At the r²SCAN level, Mg₂Pd₄SnBi (R-3m, no. 166) shows an average Bader volume of Mg of 5.8 Å^3, an average Bader volume of Pd of 21.7 Å^3, an average Bader volume of Sn of 18.5 Å^3 and an average Bader volume of Bi of 23.7 Å^3.